Simulation summary

Th2Co17 (R-3m) | DFT (r2SCAN) | minimum Co–Co interatomic distance 2.31 Å | Th–Co nearest-neighbor distance 3.01 Å
C24H28F10N2O6 (No. 2) | r2SCAN+rVV10 | energy separation ΔE to the next valence band 0.23 eV
TlSrAlF6 (No. 74) | DFT (r2SCAN) | average Bader volume per Tl atom 31.3 Å3 | average Bader volume per Sr atom 16.6 Å3 | average Bader volume per Al atom 3.0 Å3 | average Bader volume per F atom 15.2 Å3
Ir2Cu3Zn3 (No. 47) | DFT (r2SCAN) | unscreened intraband plasma energy 5.80 eV | minimum Drude plasma frequency over polarization directions 4.21 eV | lowest bulk plasmon energy 14.68 eV | plasmonic FOM (−Re ε/Im ε) at 633 nm 0.03 | solar absorptance α_s (opaque) 39 % | visible light transmittance of a 10 nm film 27 %
RbCO (No. 139) | hybrid DFT (HSE06) | calculated minimum direct energy gap 3.53 eV | calculated band gap including spin-orbit coupling 3.51 eV
CrNb3Se6 (P1) | DFT (r2SCAN) | electric field gradient (EFG) V_zz at chromium nuclei 1.65 ×10²¹ V/m² | η_Q(Cr) 0.89 | abs(C_Q) for Cr 5.98 MHz | highest Cr NQR frequency 3.36 MHz
FeRh9Ir2 (No. 123), 193Ir Mössbauer resonance | DFT (r2SCAN) | Ir isomer shift relative to Ir metal 0.70 mm/s
LaRh2SnP (P4/nmm) | DFT (r2SCAN) | calculated band gap including spin-orbit coupling 0.00 eV
Ba3AcMn2O8 (No. 38) | r2SCAN+U | unsigned on-site spin magnetic moment (Mn, w/ SOC) 3.13 μB | net spin magnetic moment including spin–orbit interaction 7.00 μB per formula unit
HfTi4Nb2 (No. 166) | DFT (r2SCAN) | shear modulus μ 24.9 GPa | Young's modulus 69.7 GPa | lateral contraction ratio ν 0.40 | volumetric mass density 7.17 g/cm3 | bulk modulus 115 GPa | Ranganathan–Ostoja-Starzewski anisotropy index 0.81
Y6Mg23Bi (No. 225) | DFT (r2SCAN) | shear modulus μ 20.7 GPa | Young's modulus 53.7 GPa | lateral contraction ratio ν 0.30 | volumetric mass density 2.91 g/cm3 | bulk modulus 44.1 GPa | Ranganathan–Ostoja-Starzewski anisotropy index 2.2
PdV2O6 (No. 12) | hybrid DFT (HSE06) | calculated minimum direct energy gap 1.78 eV | calculated band gap including spin-orbit coupling 1.59 eV